Simulation summary

Formula, Case, Method, Remark, Harmonic wavenumber [cm-1]
OH-terminated amorphous SiO2 (4.1 OH nm⁻²), "band of the antisymmetric Si-O stretch of OH bonded to Si (mixed with the bend of OH bonded to Si; Si-O stretch of OH bonded to Si; one mode per cell), A_cell = 1.5 nm²", HSE06-D3(BJ), "such values missed their lab check in r2SCAN+rVV10; one small patch, and a learned potential made the glass", 1053